Simulation summary

According to r2SCAN+rVV10, Si(100)-(2×1), with one H on each dimer atom, after adsorbing 5.1 HF per nm² (1.18 nm² cell) (remark: a rebuilt layer, which a real surface needn't reach) has a mean Bader charge before the modification (lifted surface Si bonded to 3 F of the added atoms) of 0.68 e, a mean Bader charge after the modification (lifted surface Si bonded to 3 F of the added atoms) of 2.12 e, a mean length of the intact back bonds to Si before the modification (lifted surface Si bonded to 3 F of the added atoms) of 2.408 Å and a mean length of the intact back bonds to Si after the modification (lifted surface Si bonded to 3 F of the added atoms) of 2.326 Å. According to r2SCAN+rVV10, HCl-modified GaN(0001) (3.8 HCl adsorbed per nm², top Ga initially 75% NH2-capped and 25% NH3-capped) (surface unit cell of 1.05 nm²) (remark: a rebuilt layer, which a real surface needn't reach; the polar slab has an unscreened field) has a mean Bader charge before the modification (surface Ga bonded to 1 Cl of the added atoms) of 1.68 e, a mean Bader charge after the modification (surface Ga bonded to 1 Cl of the added atoms) of 1.67 e, a mean length of the intact back bonds to N before the modification (surface Ga bonded to 1 Cl of the added atoms) of 1.925 Å and a mean length of the intact back bonds to N after the modification (surface Ga bonded to 1 Cl of the added atoms) of 1.923 Å. At the r2SCAN+rVV10 level, Cl-terminated Ge(100)-(2×1) (one Cl on each dimer atom) after adsorption of 6.3 O per nm² (surface unit cell of 1.28 nm²) (remark: a rebuilt layer, which a real surface needn't reach) shows a mean Bader charge before the modification (surface Ge bonded to 1 O of the added atoms) of 0.39 e, a mean Bader charge after the modification (surface Ge bonded to 1 O of the added atoms) of 1.03 e, a mean length of the intact back bonds to Ge before the modification (surface Ge bonded to 1 O of the added atoms) of 2.452 Å and a mean length of the intact back bonds to Ge after the modification (surface Ge bonded to 1 O of the added atoms) of 2.438 Å. At the r2SCAN+rVV10 level, I/4H-SiC(11-20) at 1.9 I per nm², starting from the bare surface (surface unit cell of 1.07 nm²) shows a mean Bader charge before the modification (surface Si bonded to 1 I of the added atoms) of 2.76 e, a mean Bader charge after the modification (surface Si bonded to 1 I of the added atoms) of 2.73 e, a mean length of the intact back bonds to C before the modification (surface Si bonded to 1 I of the added atoms) of 1.796 Å and a mean length of the intact back bonds to C after the modification (surface Si bonded to 1 I of the added atoms) of 1.873 Å. At the r2SCAN+rVV10 level, a rearranged form of fluorinated α-Al2O3(1-102), with terminal F and bridging F, after adsorbing 3.3 HF per nm² (surface unit cell of 1.22 nm²) (remark: a rebuilt layer, which a real surface needn't reach) shows a mean Bader charge before the modification (surface Al bonded to 1 F of the added atoms) of 2.60 e, a mean Bader charge after the modification (surface Al bonded to 1 F of the added atoms) of 2.62 e, a mean length of the intact back bonds to F, O before the modification (surface Al bonded to 1 F of the added atoms) of 1.798 Å and a mean length of the intact back bonds to F, O after the modification (surface Al bonded to 1 F of the added atoms) of 1.877 Å. According to r2SCAN+rVV10, initially bare Ag(111), after adsorbing 27.8 F per nm² (0.86 nm² cell) (remark: a rebuilt layer, which a real surface needn't reach) has a mean Bader charge before the modification (lifted surface Ag bonded to 3 F of the added atoms) of 0.00 e, a mean Bader charge after the modification (lifted surface Ag bonded to 3 F of the added atoms) of 0.56 e, a mean length of the intact back bonds to Ag before the modification (lifted surface Ag bonded to 3 F of the added atoms) of 2.881 Å and a mean length of the intact back bonds to Ag after the modification (lifted surface Ag bonded to 3 F of the added atoms) of 2.904 Å. At the r2SCAN+rVV10 level, initially clean HfN(100) after adsorption of 9.8 F atoms per nm² (surface unit cell of 0.81 nm²) (remark: a rebuilt layer, which a real surface needn't reach; r2SCAN+rVV10's magnetism here may be an artefact) shows a mean Bader charge before the modification (surface Hf bonded to 1 F of the added atoms) of 2.04 e, a mean Bader charge after the modification (surface Hf bonded to 1 F of the added atoms) of 2.42 e, a mean length of the intact back bonds to N before the modification (surface Hf bonded to 1 F of the added atoms) of 2.238 Å and a mean length of the intact back bonds to N after the modification (surface Hf bonded to 1 F of the added atoms) of 2.258 Å. At the r2SCAN+rVV10 level, SrO-terminated tetragonal SrTiO3 (001), originally clean, after adsorbing 7.4 HF per square nanometre (surface unit cell of 1.21 nm²) (remark: a rebuilt layer, which a real surface needn't reach) shows a mean Bader charge before the modification (surface Ti bonded to 1 F of the added atoms) of 2.32 e, a mean Bader charge after the modification (surface Ti bonded to 1 F of the added atoms) of 2.33 e, a mean length of the intact back bonds to O before the modification (surface Ti bonded to 1 F of the added atoms) of 1.957 Å and a mean length of the intact back bonds to O after the modification (surface Ti bonded to 1 F of the added atoms) of 1.925 Å.